Calculated properties

Calculations on InGaAlN3 [P3m1] with PBE+D3 (remark: doubtful: it includes the strain energy of another functional's geometry) yield a ΔEf of -0.6 eV per atom. With r2SCAN meta-GGA, we obtain for the (110) surface of CdO [F-43m] (10.8 Å film) an E_vac − E_CBM of 5.3 eV. With DFT-LDA, we obtain for the (010) surface of HfTiO4 [Pc] (14.8 Å film) (remark: doubtful: it includes the strain energy of another functional's geometry) a γ_surf of 1.9 J m-2. Calculations on NbSiC2 [P6_3mc] with GGA-PBEsol yield an electronic density of states near the Fermi level (within about 0.4 eV) of 0.403 states/eV per atom. Calculations on the (010) surface of V2NbTa2C5 [Immm] (6.6 Å film) with GGA-PBE yield a γ_surf of 1.4 J m-2. With r2SCAN meta-GGA, we obtain for Bi substituting for Ta in TaNbN2 [P-6m2] (1 in 9) an electronic density of states near the Fermi level (within about 0.4 eV) of 0.173 states/eV per atom. With DFT-LDA, we obtain for Ti2HfCN2 [P-3m1] a lowest zone-centre optic mode frequency (negative when imaginary) of 139.6 cm-1. With GGA-PBEsol, we obtain for a 2D slab of CrOCl an E_vac − E_CBM of 4.9 eV.